HSE06 run on TiWNiCu (space group Pm) finished: average DOS within approximately ±0.2 eV of the Fermi level = 0.425 states/eV per atom
vdW-DF-cx run on CdHg3STe3 (space group Amm2) finished: theoretical VBM–CBM gap = 0.00 eV